Calculated properties

1L-InSe on polar 1L-Ga2Te3 (α-In2Se3 type) (InSe (1×1) on the four-coordinate face of the polar monolayer (1×1), the latter strained to match and polarized toward the interface) was studied in optB86b-vdW (remark: not checked against measurements; rough, as the gap is nearly or fully closed), where its conduction band edge difference (InSe minus polar layer) equals 0.016 eV and its InSe CBM referenced to the vacuum level on the polar-layer side equals -5.016 eV.